Formula; Symmetry; System; Method; N displacement from the ideal lattice site [Å]
beta-Ga2O3; C2/m, no. 12; oxygen-site nitrogen, -1 charged defect at the triply coordinated O position with two Ga neighbors on tetrahedral sites; r2SCAN; 0.07
rutile GeO2; P42/mnm, no. 136; oxygen-site nitrogen, zero net charge, N↑ − N↓ = 1; r2SCAN; 0.02
rutile SnO2; P42/mnm; N on O's site, charge -1; r2SCAN; 0.01